Crystal	Case	Method	2-atom average of the O net atomic charge (Bader) at 2.1 Å from the defect center [e]	Q_O (Bader, single atom at r = 2.3 Å from the defect centre) [e]	Q_Si (Bader, single atom at r = 2.7 Å from the defect centre) [e]	Q_Si (Bader, single atom at r = 3.0 Å from the defect centre) [e]	Bader charge of one O atom 3.0 Å from the defect center (lower value of the 2 types at that distance) [e]	net Bader charge of one oxygen atom located 3.0 Å from the center of the defect, for the higher-valued of 2 kinds of site there [e]
α-quartz silicon dioxide	Sn–F complex (Sn_Si–F_i), q = -1	r²SCAN	-1.45	-1.47	3.21	3.22	-1.62	-1.47